First-principles data

crystal & symmetry & system & method & result \\
\hline
Ba2Ag2ZnO2Se2 & I4/mmm & - & hybrid DFT (HSE06) & computed bandgap 1.40 eV \\
Ni$_{2}$BrCl$_{3}$ & P-1, triclinic & P-1 atomic arrangement with 43% mixed pairs & DFT (r2SCAN) & computed bandgap 0.26 eV \\
LiMgPtBi & F-43m, cubic & - & rMS-RPBEl & electronic density of states near the Fermi level (within about 0.2 eV) 0.204 states/eV per atom; mean Fermi velocity ⟨v$_{F}$⟩ 6.556 10⁵ m/s \\
Ru$_{5}$Rh & C2/m, monoclinic & -1.2% (001) biaxial strain & SevenNet-0 (machine-learned potential) & atomic volume 13.9 Å³ per atom \\